Calculated properties

Within r2SCAN, CaLu2 (Fd-3m, #227) is found to have a free-carrier plasma energy without interband screening of 2.47 eV, a lowest bulk plasmon energy of 11.51 eV, a −ε_1/ε_2 at 633 nm of 0.51, a total solar absorptance of an opaque surface of 40 %, a visible light transmission (VLT) through a 10 nm film of 34 % and an average interband ε₂ between 800 and 2500 nm of 30. AgAu4In (Cmmm, #65) was studied in r2SCAN, where its free-carrier plasma energy without interband screening equals 8.23 eV, its minimum principal-axis bare plasma energy ħω_p,min equals 8.09 eV, its −ε_1/ε_2 at 633 nm equals 2.1, its total solar absorptance of an opaque surface equals 19 %, its visible light transmission (VLT) through a 10 nm film equals 41 % and its width of the hyperbolic frequency range equals 0.00 eV. MgW2Ir3 (P4/mmm, #123) was studied in r2SCAN, where its free-carrier plasma energy without interband screening equals 6.45 eV, its minimum principal-axis bare plasma energy ħω_p,min equals 5.79 eV, its lowest bulk plasmon energy equals 15.37 eV, its total solar absorptance of an opaque surface equals 38 %, its visible light transmission (VLT) through a 10 nm film equals 14 % and its width of the hyperbolic frequency range equals 0.00 eV. Within r2SCAN, CoIn (P6/mmm, #191) is found to have a free-carrier plasma energy without interband screening of 4.57 eV, a minimum principal-axis bare plasma energy ħω_p,min of 3.68 eV, a lowest bulk plasmon energy of 12.17 eV, a −ε_1/ε_2 at 633 nm of 0.09, a total solar absorptance of an opaque surface of 41 % and a visible light transmission (VLT) through a 10 nm film of 25 %. Within r2SCAN, Sc4PdZn2In (R-3m, #166) is found to have a free-carrier plasma energy without interband screening of 3.79 eV, a lowest bulk plasmon energy of 12.82 eV, a total solar absorptance of an opaque surface of 47 %, a visible light transmission (VLT) through a 10 nm film of 34 %, a width of the hyperbolic frequency range of 0.00 eV and an average interband ε₂ between 800 and 2500 nm of 21. Zr6CN (P-31c) was studied in r2SCAN, where its free-carrier plasma energy without interband screening equals 2.38 eV, its lowest bulk plasmon energy equals 16.87 eV, its total solar absorptance of an opaque surface equals 46 %, its visible light transmission (VLT) through a 10 nm film equals 24 %, its width of the hyperbolic frequency range equals 0.00 eV and its average interband ε₂ between 800 and 2500 nm equals 34. Within r2SCAN+rVV10, Ta2RhS6 (C2/m, #12) is found to have a free-carrier plasma energy without interband screening of 2.43 eV, a minimum principal-axis bare plasma energy ħω_p,min of 0.31 eV, a lowest bulk plasmon energy of 22.11 eV, a total solar absorptance of an opaque surface of 65 %, a visible light transmission (VLT) through a 10 nm film of 47 % and a width of the hyperbolic frequency range of 0.48 eV. IrPt7 (Fm-3m, #225) was studied in r2SCAN, where its free-carrier plasma energy without interband screening equals 7.19 eV, its −ε_1/ε_2 at 633 nm equals 1.1, its total solar absorptance of an opaque surface equals 18 %, its visible light transmission (VLT) through a 10 nm film equals 16 % and its average interband ε₂ between 800 and 2500 nm equals 56. W3Mo5 (Im-3m, #229) was studied in r2SCAN, where its free-carrier plasma energy without interband screening equals 7.43 eV, its lowest bulk plasmon energy equals 15.60 eV, its total solar absorptance of an opaque surface equals 35 %, its visible light transmission (VLT) through a 10 nm film equals 16 % and its average interband ε₂ between 800 and 2500 nm equals 28. ZrNiAl2 (R-3m, #166) was studied in r2SCAN, where its free-carrier plasma energy without interband screening equals 3.27 eV, its minimum principal-axis bare plasma energy ħω_p,min equals 3.20 eV, its lowest bulk plasmon energy equals 16.98 eV, its total solar absorptance of an opaque surface equals 46 %, its visible light transmission (VLT) through a 10 nm film equals 23 % and its width of the hyperbolic frequency range equals 0.00 eV. CaIrAl6 (P4/mmm, #123) was studied in r2SCAN, where its free-carrier plasma energy without interband screening equals 5.25 eV, its minimum principal-axis bare plasma energy ħω_p,min equals 4.43 eV, its lowest bulk plasmon energy equals 15.37 eV, its −ε_1/ε_2 at 633 nm equals 0.02, its total solar absorptance of an opaque surface equals 37 % and its visible light transmission (VLT) through a 10 nm film equals 29 %. ScMgB4 (P6/mmm) was studied in r2SCAN, where its free-carrier plasma energy without interband screening equals 4.70 eV, its minimum principal-axis bare plasma energy ħω_p,min equals 3.71 eV, its lowest bulk plasmon energy equals 20.24 eV, its total solar absorptance of an opaque surface equals 55 %, its visible light transmission (VLT) through a 10 nm film equals 44 % and its width of the hyperbolic frequency range equals 0.00 eV. Within r2SCAN, BaLa2Cu6 (P6/mmm, #191) is found to have a free-carrier plasma energy without interband screening of 4.57 eV, a minimum principal-axis bare plasma energy ħω_p,min of 3.63 eV, a lowest bulk plasmon energy of 10.81 eV, a −ε_1/ε_2 at 633 nm of 0.94, a total solar absorptance of an opaque surface of 36 % and a visible light transmission (VLT) through a 10 nm film of 43 %. Within r2SCAN, LaCo2Ga9 (P6/mmm, #191) is found to have a free-carrier plasma energy without interband screening of 2.22 eV, a minimum principal-axis bare plasma energy ħω_p,min of 2.10 eV, a lowest bulk plasmon energy of 14.32 eV, a total solar absorptance of an opaque surface of 39 %, a visible light transmission (VLT) through a 10 nm film of 14 % and a width of the hyperbolic frequency range of 0.00 eV. Within r2SCAN, Sc6TcTl2 (P-62m) is found to have a free-carrier plasma energy without interband screening of 2.20 eV, a minimum principal-axis bare plasma energy ħω_p,min of 1.27 eV, a lowest bulk plasmon energy of 13.11 eV, a −ε_1/ε_2 at 633 nm of 0.08, a total solar absorptance of an opaque surface of 46 % and a visible light transmission (VLT) through a 10 nm film of 33 %. ZrRu2IrB (P4/mmm) was studied in r2SCAN, where its free-carrier plasma energy without interband screening equals 4.09 eV, its minimum principal-axis bare plasma energy ħω_p,min equals 3.67 eV, its lowest bulk plasmon energy equals 13.92 eV, its total solar absorptance of an opaque surface equals 51 %, its visible light transmission (VLT) through a 10 nm film equals 23 % and its width of the hyperbolic frequency range equals 0.00 eV. VRu4Ga3 (I4/mmm, #139) was studied in r2SCAN, where its free-carrier plasma energy without interband screening equals 4.52 eV, its minimum principal-axis bare plasma energy ħω_p,min equals 4.01 eV, its lowest bulk plasmon energy equals 19.97 eV, its total solar absorptance of an opaque surface equals 44 %, its visible light transmission (VLT) through a 10 nm film equals 14 % and its width of the hyperbolic frequency range equals 0.00 eV. ScMgAl2 (Cmcm) was studied in r2SCAN, where its free-carrier plasma energy without interband screening equals 4.35 eV, its minimum principal-axis bare plasma energy ħω_p,min equals 4.16 eV, its lowest bulk plasmon energy equals 14.22 eV, its total solar absorptance of an opaque surface equals 40 %, its visible light transmission (VLT) through a 10 nm film equals 18 % and its width of the hyperbolic frequency range equals 0.00 eV. Within r2SCAN, La3RhGa3Ge2 (P-62m, #189) is found to have a free-carrier plasma energy without interband screening of 2.67 eV, a minimum principal-axis bare plasma energy ħω_p,min of 2.26 eV, a lowest bulk plasmon energy of 13.83 eV, a total solar absorptance of an opaque surface of 47 %, a visible light transmission (VLT) through a 10 nm film of 18 % and a width of the hyperbolic frequency range of 0.00 eV. Within r2SCAN, Mg3Pd5 (Pbam, #55) is found to have a free-carrier plasma energy without interband screening of 4.54 eV, a minimum principal-axis bare plasma energy ħω_p,min of 4.08 eV, a −ε_1/ε_2 at 633 nm of 0.49, a total solar absorptance of an opaque surface of 35 %, a visible light transmission (VLT) through a 10 nm film of 28 % and a width of the hyperbolic frequency range of 0.00 eV. AuSnSe4 (C2/m, #12) was studied in r2SCAN+rVV10, where its free-carrier plasma energy without interband screening equals 5.12 eV, its minimum principal-axis bare plasma energy ħω_p,min equals 1.70 eV, its lowest bulk plasmon energy equals 17.94 eV, its −ε_1/ε_2 at 633 nm equals 0.14, its total solar absorptance of an opaque surface equals 42 % and its visible light transmission (VLT) through a 10 nm film equals 32 %. InGa2Al2 (C2/m, #12) was studied in r2SCAN, where its free-carrier plasma energy without interband screening equals 6.46 eV, its minimum principal-axis bare plasma energy ħω_p,min equals 5.23 eV, its lowest bulk plasmon energy equals 13.33 eV, its −ε_1/ε_2 at 633 nm equals 0.58, its total solar absorptance of an opaque surface equals 24 % and its visible light transmission (VLT) through a 10 nm film equals 7 %. Y2ScAl2 (P4/mbm, #127) was studied in r2SCAN, where its free-carrier plasma energy without interband screening equals 2.17 eV, its minimum principal-axis bare plasma energy ħω_p,min equals 2.02 eV, its lowest bulk plasmon energy equals 13.02 eV, its −ε_1/ε_2 at 633 nm equals 0.42, its total solar absorptance of an opaque surface equals 43 % and its visible light transmission (VLT) through a 10 nm film equals 42 %. Within r2SCAN, Y4C5 (Pbam) is found to have a free-carrier plasma energy without interband screening of 3.30 eV, a minimum principal-axis bare plasma energy ħω_p,min of 2.60 eV, a lowest bulk plasmon energy of 12.66 eV, a total solar absorptance of an opaque surface of 59 %, a visible light transmission (VLT) through a 10 nm film of 52 % and a width of the hyperbolic frequency range of 0.00 eV. La3P2Se (Immm, #71) was studied in r2SCAN+rVV10, where its free-carrier plasma energy without interband screening equals 3.76 eV, its lowest bulk plasmon energy equals 1.25 eV, its width Δ(ħω) of the transparency band above the plasmon equals 0.53 eV, its total solar absorptance of an opaque surface equals 64 %, its visible light transmission (VLT) through a 10 nm film equals 56 % and its width of the hyperbolic frequency range equals 0.00 eV. NbRh6Ga5 (Immm, #71) was studied in r2SCAN, where its free-carrier plasma energy without interband screening equals 3.59 eV, its minimum principal-axis bare plasma energy ħω_p,min equals 1.75 eV, its lowest bulk plasmon energy equals 18.75 eV, its total solar absorptance of an opaque surface equals 46 %, its visible light transmission (VLT) through a 10 nm film equals 19 % and its width of the hyperbolic frequency range equals 0.01 eV. Within r2SCAN, HfCo4Pd (F-43m, #216) is found to have a free-carrier plasma energy without interband screening of 3.69 eV, a lowest bulk plasmon energy of 9.35 eV, a −ε_1/ε_2 at 633 nm of 0.36, a total solar absorptance of an opaque surface of 36 %, a visible light transmission (VLT) through a 10 nm film of 23 % and an average interband ε₂ between 800 and 2500 nm of 55. Within r2SCAN+rVV10, ZnSbN (Cm, #8) is found to have a free-carrier plasma energy without interband screening of 4.68 eV, a minimum principal-axis bare plasma energy ħω_p,min of 0.04 eV, a lowest bulk plasmon energy of 2.46 eV, an interband transition threshold of 0.45 eV, a width Δ(ħω) of the transparency band above the plasmon of 0.00 eV and a total solar absorptance of an opaque surface of 55 %. Within r2SCAN, cubic perovskite BaNbO3 (Pm-3m, #221) is found to have a free-carrier plasma energy without interband screening of 4.67 eV, a lowest bulk plasmon energy of 2.12 eV, a width Δ(ħω) of the transparency band above the plasmon of 0.56 eV, a −ε_1/ε_2 at 633 nm of 3.3, a total solar absorptance of an opaque surface of 38 % and a visible light transmission (VLT) through a 10 nm film of 97 %. Within r2SCAN, NbRuPd2 (P4/mmm, #123) is found to have a free-carrier plasma energy without interband screening of 4.69 eV, a minimum principal-axis bare plasma energy ħω_p,min of 4.08 eV, a lowest bulk plasmon energy of 9.12 eV, a −ε_1/ε_2 at 633 nm of 0.08, a total solar absorptance of an opaque surface of 34 % and a visible light transmission (VLT) through a 10 nm film of 10 %. HfTi5C3 (C2/m, #12) was studied in r2SCAN, where its free-carrier plasma energy without interband screening equals 3.37 eV, its minimum principal-axis bare plasma energy ħω_p,min equals 3.00 eV, its lowest bulk plasmon energy equals 16.56 eV, its total solar absorptance of an opaque surface equals 51 %, its visible light transmission (VLT) through a 10 nm film equals 31 % and its width of the hyperbolic frequency range equals 0.00 eV. Within r2SCAN, SrMgCu2Si2 (P-3m1, #164) is found to have a free-carrier plasma energy without interband screening of 4.78 eV, a minimum principal-axis bare plasma energy ħω_p,min of 4.07 eV, a lowest bulk plasmon energy of 1.82 eV, a width Δ(ħω) of the transparency band above the plasmon of 0.00 eV, a total solar absorptance of an opaque surface of 49 % and a visible light transmission (VLT) through a 10 nm film of 40 %.